Computed values

- Be4SeO7 (R3): DFT (r2SCAN) (remark: doubtful: the cell and its end members may not have kept one structure) energy relative to the composition-weighted average of BeO$_2$ and BeSe$_2$ in their Pa$\bar{3}$ forms 105.8 meV atom⁻¹